{"formula": "bare amorphous HfO₂ substrate", "case": "surface Hf atom (bonded to 5 O, and to Cl of the adsorbate; 1.7 Å below the adsorbate-free surface's top heavy atom) beside reacted SiMe3Cl (split into C3H9Si (on O) and Cl (on Hf)), adsorbate coverage of 0.84 per nm²", "xc": "r2SCAN+rVV10", "remark": "one small patch, and a learned potential made the glass; other products may be lower", "shortest Hf-O bond distance [Å]": 2.03, "max. Hf-O bond distance [Å]": 2.22, "r(Hf_surf–Cl_ads) [Å]": 2.39}